Computed values

hybrid DFT (HSE06) gives Bi₃ScS₆ (R3̄, No. 148) a highest zone-centre vibrational wavenumber from HSE06, excluding the LO shift of 341 1/cm, an IR intensity of the strongest mode (HSE06) of 1842 km/mol per formula unit, a volume-normalized sum of all IR mode intensities calculated with HSE06 of 29.55 km/mol per Å³ and a strongest IR line intensity normalized to the sum of all IR intensities, calculated with HSE06 of 24 %.